Simulation summary

Calculations on cubic Ag3 W1 (Pm-3m) with DFT-r2SCAN yield a density of 12.39 g cm⁻³, an average nearest-neighbor distance of 2.886 Å, a lattice constant a of 4.081 Å and an average of the 12 shortest interatomic distances from the W site of 2.886 Å. Calculations on monoclinic Ag2 Ba3 Sb4 (C2/m) with DFT-HSE06 yield a volume per atom of 33.5 Å^3/atom.